{"compound": "Ni6BSi2", "space_group": "P31m", "system": "substitutional Ge impurity at the Si site, sublattice concentration 1/6", "method": "r2SCAN", "unit-cell edge length a [Å]": 6.069, "c [Å]": 2.853, "average nearest-neighbor distance at the 9-coordinate dopant site [Å]": 2.393, "change in cell volume per atom [%]": 1.066}